Simulation summary

Crystal	Space group	Functional	Volume [Å³ per atom]
Pd4Ni2Sn3 intermetallic	Amm2, #38	PBEsol	15.8